Simulation summary

According to DFT (r2SCAN), cubic LaCu₃O₄ in Pm3̄n has a calculated density of 6.89 g/cm3, a ΔE vs. competing phases of 65 meV atom⁻¹, a cohesive energy of 4.95 eV per atom and a density of states at the Fermi level of 0.34 per eV per atom.
According to r²SCAN+rVV10, monoclinic LaYSc₂Te₆ in P2₁/m has a calculated density of 5.82 g/cm3 and a cohesive energy of 4.81 eV per atom.
At the DFT (r2SCAN) level, LaIr3Ga2 in P6/mmm shows a calculated density of 13.40 g/cm3, a ΔE vs. competing phases of -41 meV atom⁻¹, a cohesive energy of 5.91 eV per atom and a density of states at the Fermi level of 0.56 per eV per atom.
At the DFT (r2SCAN) level, rhombohedral Rb₃(CO₃)F in R3̄c shows a calculated density of 3.72 g/cm3, a ΔE vs. competing phases of 6 meV atom⁻¹ and a cohesive energy of 4.53 eV per atom.
At the r²SCAN+rVV10 level, BaSn2Bi in P4/mmm shows a calculated density of 7.76 g/cm3, a ΔE vs. competing phases of 125 meV atom⁻¹, a cohesive energy of 3.38 eV per atom and a density of states at the Fermi level of 0.63 per eV per atom.
According to r²SCAN+rVV10, NaHSO4·H2O in Cc has a calculated density of 2.22 g/cm3, a ΔE vs. competing phases of -1 meV atom⁻¹ and a cohesive energy of 4.03 eV per atom. When NaHSO4·H2O (Cc) is measured, the density is 2.1 g/cm³ (monoclinic).
At the r²SCAN+rVV10 level, trigonal Bi₄InTe₇ in P3̄m1 shows a calculated density of 7.50 g/cm3, a ΔE vs. competing phases of 19 meV atom⁻¹, a cohesive energy of 2.81 eV per atom and a density of states at the Fermi level of 0.33 per eV per atom.
According to r²SCAN+U, orthorhombic Co₈O₂(TeO₆)(AsO₄)₂ in Cmce has a calculated density of 5.49 g/cm3 and a ΔE vs. competing phases of -6 meV atom⁻¹.
According to DFT (r2SCAN), tetragonal ZrTi₂O₆ in P4₂/mnm has a calculated density of 4.67 g/cm3, a ΔE vs. competing phases of 51 meV atom⁻¹ and a cohesive energy of 6.98 eV per atom. In experiments on ZrTi2O6 (srilankite, Pbcn), the density is 4.77 g/cm³.
At the DFT (r2SCAN) level, cubic lanthanum zirconate in Fd3̄m shows a calculated density of 6.01 g/cm3, a ΔE vs. competing phases of -57 meV atom⁻¹ and a cohesive energy of 7.36 eV per atom. When La2Zr2O7 (Fd-3m) is measured, the density is 6.0941 g/cm³ (pyrochlore, ceramic, theoretical density from XRD cell, X-ray lattice parameter).
According to DFT (r2SCAN), monoclinic CuNb₄Te₂Se₆ in C2/m has a calculated density of 6.51 g/cm3, a ΔE vs. competing phases of 48 meV atom⁻¹, a cohesive energy of 4.60 eV per atom and a density of states at the Fermi level of 0.42 per eV per atom.
At the DFT (r2SCAN) level, monoclinic Ba₂SiSe₂S₂ in P2₁/m shows a calculated density of 4.28 g/cm3, a ΔE vs. competing phases of -16 meV atom⁻¹ and a cohesive energy of 4.63 eV per atom.
According to r²SCAN+rVV10, hexagonal InAl₃Te₄ in P6₃mc has a calculated density of 4.54 g/cm3, a ΔE vs. competing phases of 15 meV atom⁻¹ and a cohesive energy of 3.42 eV per atom.
At the DFT (r2SCAN) level, trigonal CdZn₄S₅ in P3m1 shows a calculated density of 4.29 g/cm3, a ΔE vs. competing phases of 23 meV atom⁻¹ and a cohesive energy of 3.10 eV per atom.
At the DFT (r2SCAN) level, tetragonal GaSiO₃ in I4₁/a shows a calculated density of 3.08 g/cm3, a ΔE vs. competing phases of 133 meV atom⁻¹ and a cohesive energy of 5.59 eV per atom.
According to DFT (r2SCAN), rhombohedral Ba₂BiIrO₆ in R3̄ has a calculated density of 8.38 g/cm3, a ΔE vs. competing phases of 19 meV atom⁻¹, a cohesive energy of 4.94 eV per atom and a density of states at the Fermi level of 0.21 per eV per atom.
According to DFT (r2SCAN), MoRuP in Pnma has a calculated density of 9.36 g/cm3, a ΔE vs. competing phases of -40 meV atom⁻¹, a cohesive energy of 5.67 eV per atom and a density of states at the Fermi level of 0.41 per eV per atom.
At the DFT (r2SCAN) level, cubic Y₄MgPd in F4̄3m shows a calculated density of 4.82 g/cm3, a ΔE vs. competing phases of -11 meV atom⁻¹, a cohesive energy of 4.08 eV per atom and a density of states at the Fermi level of 1.03 per eV per atom.
According to DFT (r2SCAN), rhombohedral InGeSe in R3̄m has a calculated density of 5.23 g/cm3, a ΔE vs. competing phases of 4 meV atom⁻¹ and a cohesive energy of 3.38 eV per atom.
At the DFT (r2SCAN) level, tetragonal Ca₁₆BiAl₂₃O₅₂ in I4̄ shows a calculated density of 2.80 g/cm3, a ΔE vs. competing phases of 58 meV atom⁻¹ and a cohesive energy of 6.10 eV per atom.
According to DFT (r2SCAN), monoclinic HfTa₂N₄ in C2/m has a calculated density of 11.68 g/cm3, a ΔE vs. competing phases of 60 meV atom⁻¹, a cohesive energy of 7.35 eV per atom and a density of states at the Fermi level of 0.34 per eV per atom.
According to DFT (r2SCAN), monoclinic Tc₃Ni₇ in C2/m has a calculated density of 10.02 g/cm3, a ΔE vs. competing phases of 119 meV atom⁻¹, a cohesive energy of 5.06 eV per atom and a density of states at the Fermi level of 1.05 per eV per atom.
According to r²SCAN+U+rVV10, sarcopside-type nickel phosphate has a calculated density of 4.44 g/cm3 and a ΔE vs. competing phases of -24 meV atom⁻¹.
At the r²SCAN+rVV10 level, triclinic K₂SnSe₃ in P1̄ shows a calculated density of 3.69 g/cm3, a ΔE vs. competing phases of 8 meV atom⁻¹ and a cohesive energy of 3.28 eV per atom. Experiment gives it a density of 3.53 g/cm³ (triclinic, single crystal, calculated from X-ray cell).
According to DFT (r2SCAN), orthorhombic Zr₂Co₃Si₅ in Ibam has a calculated density of 6.11 g/cm3, a ΔE vs. competing phases of -12 meV atom⁻¹, a cohesive energy of 5.59 eV per atom and a density of states at the Fermi level of 0.27 per eV per atom.
At the r²SCAN+rVV10 level, Zr3AsTe3 in Cm shows a calculated density of 6.62 g/cm3, a ΔE vs. competing phases of 79 meV atom⁻¹, a cohesive energy of 5.15 eV per atom and a density of states at the Fermi level of 0.45 per eV per atom.
At the r²SCAN+D4 level, monoclinic bismuth diselenide in C2/m shows a calculated density of 7.21 g/cm3 and a ΔE vs. competing phases of 17 meV atom⁻¹.
According to r²SCAN+rVV10, monoclinic NaBiSeS in C2/m has a calculated density of 5.67 g/cm3, a ΔE vs. competing phases of 30 meV atom⁻¹ and a cohesive energy of 3.21 eV per atom.
According to r²SCAN+rVV10, tetragonal HgCdSe₂ in P4̄m2 has a calculated density of 6.81 g/cm3, a ΔE vs. competing phases of 17 meV atom⁻¹ and a cohesive energy of 2.33 eV per atom.
According to r²SCAN+D4, BiZr4Te3 in P-6m2 has a calculated density of 8.08 g/cm3, a ΔE vs. competing phases of 43 meV atom⁻¹ and a density of states at the Fermi level of 0.51 per eV per atom.
According to DFT (r2SCAN), monoclinic Zr₅Ti₇O₂₄ in Pc has a calculated density of 5.05 g/cm3, a ΔE vs. competing phases of 13 meV atom⁻¹ and a cohesive energy of 7.08 eV per atom.
At the DFT (r2SCAN) level, SrCaLaSbO6 in P-1 shows a calculated density of 5.52 g/cm3, a ΔE vs. competing phases of 51 meV atom⁻¹ and a cohesive energy of 5.58 eV per atom.